Computed values

Crystal	Space group	Case	Method	Remark	Result
diamond cubic Si	-	Zr_i defect, charge +2, spin 1, about C3v symmetry, nucleus: Si with 4 Si at 2.34 to 2.46 Å and 1 Zr at 2.85 Å, 2.85 Å from the atom with the most spin, mean of 3 alike	PBEsol on HSE06 geometries	-	spin-up minus spin-down electron count in the atom's Voronoi cell 0.099 electrons
3C-SiC	F-43m, cubic	B_Si defect, 3C polytype, charge 0, spin 1/2, about C3v symmetry, nucleus: Si with 4 C at 1.89 Å, 4.65 Å from the atom with the most spin, mean of 3 alike	DD-PBE0 on HSE06 geometries	-	spin-up minus spin-down electron count in the atom's Voronoi cell 0.005 electrons
monoclinic HfO2	P2_1/c, monoclinic	O_i defect, charge -1, spin 1/2, about C1 symmetry, nucleus: Hf with 7 O at 2.05 to 2.25 Å, 3.17 Å from the atom with the most spin	DD-PBE0 on HSE06 geometries	this charge is never the stable one	spin-up minus spin-down electron count in the atom's Voronoi cell -0.006 electrons
β-Si3N4	P63/m	C on N's site next to a vacancy of N, charge +1, spin 1/2, on the N site with 3 Si at a mean 1.74 Å and the N site with 3 Si at a mean 1.74 Å, about C1 symmetry, nucleus: Si with 3 N at 1.73 to 1.75 Å and 1 C at 1.82 Å, 1.82 Å from the atom with the most spin	HSE06 hybrid DFT	this charge is never the stable one	spin-up minus spin-down electron count in the atom's Voronoi cell 0.017 electrons; s-projected spin magnetization within the atom's PAW sphere -0.004 electrons; spin-up minus spin-down p occupation in the atom's PAW sphere -0.006 electrons; d-projected spin magnetization within the atom's PAW sphere 0.011 electrons
low quartz (SiO2)	-	(H_i + V_Si) complex, charge -2, spin 1/2, about C1 symmetry, nucleus: Si with 4 O at 1.58 to 1.64 Å, 3.71 Å from the atom with the most spin	r2SCAN on HSE06 geometries	-	spin-up minus spin-down electron count in the atom's Voronoi cell 0.007 electrons